With B2GP-PLYP-D3(BJ)//ωB97X-D3(BJ), we obtain for the gas-phase dissociative electron attachment e⁻ + Ir(Me-amd) → Ir⁻ + Me-amd (Me-amd: N,N'-dimethylacetamidinato) (remark: not checked against measurements) a thermochemical threshold E_th(0 K) of 1.79 eV.
Calculations on an ordered monolayer of the phosphonic acid C8H19O3P (R-PO(OH)2 → RPO3H* + H*, R = octyl, H* on a surface anion) on bare monoclinic HfO2(-111) with r2SCAN+rVV10 on rev-vdW-DF2 geometries (remark: this kind of calculation missed its lab check; at one density or more, a proton has passed between the heads, so the equation gives their average form; at one density or more, protons moved, so the layer isn't quite the equation's product) yield a coverage Γ with the lowest energy per adsorbed molecule (2.29 or 4.58) of 2.29 molecules/nm².
With r2SCAN on r2SCAN+rVV10 geometries, we obtain for an N atom (in N2; bonded to N) of reacted N2O (split into N2 (on Mo) and O (on Mo)) on Mo(110)-(2×1)-O (θ = 1/2, 3-fold hollow sites) (at a coverage of 0.89/nm²) (remark: other products may be lower) a ground-state q_Bader(N) of 0.33 e, a Bader atomic charge q(N) in the core-hole final state, hole charge counted of -0.61 e and a ΔN_Bader of the adsorbate (core-hole state minus ground state, overestimates charge transfer) of 1.05.
Calculations on a Ga atom (bonded to 4 O; 3.50 Å from the defect) at an O vacancy holding one H (charge -1; as H on metal; the missing O was bonded to 2 In and 1 Ga; nearest metals In at 1.4 Å, In at 1.8 Å, Ga at 2.3 Å, Zn at 3.4 Å and Zn at 3.4 Å) in amorphous indium gallium zinc oxide with an atomic ratio of In:Ga:Zn = 1:3:2 with HSE06 on r2SCAN geometries (remark: such values missed their lab check; a learned potential made the glass; metals trap two of the electrons, and in HSE06 such forms are almost never as stable as charge +1) yield a ⁷¹Ga quadrupole coupling constant (C_Q) of -15.5 MHz.
Calculations on an O atom (neighbours Ga at 1.86 Å (which has 4 O), Ga at 1.88 Å (5 O), Ga at 2.10 Å (5 O)) in non-crystalline In-Ga oxide of metal composition In:Ga = 1:5 (quenched structure 2, no defects) with HSE06 ΔSCF on r2SCAN geometries (remark: not checked against measurements; a learned potential made the glass) yield an O 1s chemical shift in binding energy, referenced to the average of all O sites in the defect-free film of -0.19 eV.
Calculations on an In atom (bonded to 6 O; 2.79 Å from the defect) at interstitial H (charge +1; as a hydroxyl; nearest metals In at 2.6 Å, In at 2.8 Å, Ga at 2.8 Å, In at 2.9 Å and Ga at 3.1 Å) in amorphous indium gallium zinc oxide with an atomic ratio of In:Ga:Zn = 2:1:1 with r2SCAN (remark: not checked against measurements; a learned potential made the glass; without the cell's charged background, about 0.2 eV higher per unit of positive charge; with the core hole its sign may differ) yield an initial-state In 1s core-level binding energy shift relative to the In average in the defect-free film of 0.24 eV and an initial-state indium 1s core-electron binding energy minus that of the same atom without the defect of 0.33 eV.
With ωB97X-D3(BJ), we obtain for the transition state (TS) of CH3CH2OH(g) + cyclo[OSiH2OSiH2OSiH2OSiH2](g) → CH3CH2OSiH2OSiH2OSiH2OSiH2OH(g) (singlet path; second reactant: a molecular model of a siloxane ring of four Si; surface modeled: silica) a magnitude of ν_imag of 786 cm⁻¹ and a net charge of the first reactant fragment from Hirshfeld population analysis of 0.23 e.
With r2SCAN+rVV10, we obtain for a shorted PbZr0.5Ti0.5O3 FeCAP (P4mm phase, (001) orientation) with IrO2-terminated SrIrO3(001) on both sides (17 cation planes thick, ending in PbO, ordered alloy, cubic perovskite SrIrO3 strained to fit the film, abrupt single-domain model, planes counted from the interface that the polarization points away from) (remark: not checked against measurements) an out-of-plane polar cation–anion displacement δ_z in cation plane 7 of 0.43 Å, an out-of-plane polar cation–anion displacement δ_z in cation plane 8 of 0.32 Å, an out-of-plane polar cation–anion displacement δ_z in cation plane 9 of 0.42 Å, an out-of-plane polar cation–anion displacement δ_z in cation plane 10 of 0.32 Å, an out-of-plane polar cation–anion displacement δ_z in cation plane 11 of 0.43 Å and an out-of-plane polar cation–anion displacement δ_z in cation plane 12 of 0.32 Å.
With rev-vdW-DF2, we obtain for H2O adsorbed on Al-terminated RuAl(100) precovered with 20.5 O per nm² (1.07 nm² cell) (remark: the surface itself rearranges; the layer has a lower arrangement that the search missed; may include a further rebuilding of the surface) a Bader charge on the adsorbate (net) of -0.04 e, a change in work function due to adsorption of -0.52 eV and a highest harmonic wavenumber of the adsorbate of 3622 cm⁻¹.
With r2SCAN + defect scattering theory, we obtain for Al8Mo3 [C2/m] (beta = 101°) (remark: not checked against measurements; this defect holds the excess only above a site fraction of about 2e-11 at 400 °C; only the initial slope, as a whole at.% may add far less; may not be converged with the cell's size) a residual resistivity per at.% of excess Al (dilute limit, with Al on Mo's site as the compensating defect, at the 4i Mo site) of 4240 μΩ cm.
With RPBE, we obtain for the Σ7 (111) twist grain boundary in fcc Rh (remark: not checked against measurements) a work of separation of the interface of 3.06 J/m2.
Calculations on gaseous BCl(NH2)2 (name: diaminochloroborane) with PBE0-D3(BJ)//ωB97X-D3(BJ) yield a vertical IE of 9.59 eV.
With HSE06 on r2SCAN geometries, we obtain for InAs (F-43m) with Si on 3.12% of the As sites (5.6×10²⁰ cm⁻³) (periodic array of neutral dopants, at the undoped r2SCAN+rVV10 lattice, no spin-orbit coupling) (remark: not checked against measurements) a folding-corrected band slope dE/dk at the Fermi surface relative to the undoped band's of 1.01, a retained spectral weight (unfolded band, Fermi surface) of 90 %, a fraction of the band's weight on silicon at the Fermi surface of 4.9 % and a replaced-atom character of the undoped band at the Fermi surface of 2.3 %.
Calculations on the etch step (*N)SiF3 + MeOH(g) → *NH + SiF3(OCH3)(g) (MeOH breaking the last Si-N back bond; once the site has reacted with 2 HF; the site also has a dative bond) on β-Si3N4(0001) slab capped with 6.0 NH2/nm² and 6.0 NH/nm² (1.50 nm² slab model) with rev-vdW-DF2//r2SCAN+rVV10 (remark: not checked against measurements; the reference surface relaxed to a lower form) yield an adsorption energy ΔE_ads of the unreacted species (more negative = more strongly bound) of -0.54 eV, an energy of reaction for infinitely separated reactants and products of -0.24 eV, a final-state energy relative to the separated reactants (products still adsorbed) of -0.95 eV and an E_des of the gaseous product of 0.72 eV.
With HSE06 on r2SCAN+rVV10 geometries, we obtain for a free-standing (0001) film of 6 cation layers cut from layered hexagonal (P63/mmc) ZnO (indexed on a 3.4 × 3.4 × 4.4 Å cell, bare) (remark: this method missed its lab check; the k-mesh can miss a band edge) a bulk-referenced ionization potential (average of the two surfaces) of 6.36 eV.
With a collision-limit estimate on ωB97M(2)//PBE0-D3(BJ), we obtain for the gas-phase reaction Nb(iPr)Cl4 → NbCl4 + iPr (remark: not checked against measurements) an upper bound on log10(k∞/s⁻¹) at 200 °C of 3.1, an upper bound on log10(k∞/s⁻¹) at 300 °C of 6.0 and an upper bound on log10(k∞/s⁻¹) at 400 °C of 7.9.